Simulation summary

With LC-ωPBE-D3(BJ)/SMD//B3LYP-D4, we obtain for HF-assisted hydrolysis of the Si–N bond in the silicon nitride cluster model Si(NH2)3-NH2 in aqueous solution (with 3 extra explicit water molecules and 1 M etchant, via an associative route) (remark: this method missed its lab check; the change with temperature is unreliable; another of the molecules may react from a side branch more easily; ωB97M-V's Si-N barriers are far below those from measured etch rates) a log10 of the Eyring rate constant per bond (s⁻¹) at 80 °C and 1 M etchant of 5.9.
With r2SCAN, we obtain for an H atom (neighbours Zn at 1.64 Å (which has 3 O), In at 2.07 Å (4 O); nearest O at 2.56 and 2.57 Å) at interstitial H (charge -1; as H on metal; nearest metals Zn at 1.6 Å, In at 2.1 Å, In at 2.6 Å, In at 3.0 Å and In at 3.4 Å) in a-InGaZnO (In:Ga:Zn = 2:1:2) (remark: such values missed their lab check, which had only other elements; a learned potential made the glass; usually not the lowest form at this charge) a ²H C_Q of 0.038 MHz and an EFG asymmetry parameter η of 0.73.
With LC-ωPBE-D3(BJ)/SMD//B3LYP-D4, we obtain for acid hydrolysis of the In–P bond in the InP cluster model In(OH)2(H2O)-PH2 by aqueous H3O⁺ (6 additional explicit water molecules, 1 M etchant, hydrolysis) (remark: this method missed its lab check; no saddle was found, so a constrained structure stands in for it; includes the metal's uptake of water; the metal may hold too few waters) a ΔG of TS2 vs. separated reactants (In–P cleavage, 25 °C) of -12.7 kJ/mol.
Calculations on an O atom (bonded to 3 Ga; 2.42 Å from the defect) at an O vacancy holding one H (charge +1; as H on metal; the missing O was bonded to 4 Ga; nearest metals Ga at 1.9 Å, Ga at 2.1 Å, Ga at 2.5 Å, Ga at 2.7 Å and Ga at 3.0 Å) in amorphous In-Ga oxide (In:Ga = 1:5) with HSE06 on r2SCAN geometries (remark: such values missed their lab check; a learned potential made the glass; the structure isn't a minimum in HSE06; includes a lasting rearrangement of the glass) yield an electric quadrupole coupling constant C_Q of the O-17 nucleus of 5.34 MHz.